bilayer of α-In2Se3-type In2S3, upper layer fourfold side up and lower layer fourfold side down, sliding from AbBcA BaCcB to AbBcA CbAaC stacking, ε_xx = ε_yy = -2%, atomic planes listed from the bottom, A/B/C for anions and a/b/c for cations / optB86b-vdW (remark: not checked against measurements; a layer's own planes slip at some shifts, so it may keep its form only by symmetry) / lattice parameter fixed to that of the isolated monolayer at the same strain: 3.805 angstrom / change in electrostatic potential difference across the slab (vacuum above minus vacuum below): -23.3 mV / reversible 2D polarisation P_⊥ (half the absolute change in perpendicular dipole moment per unit area): 0.103 pC/m / peak interlayer shear stress τ_max: 371 MPa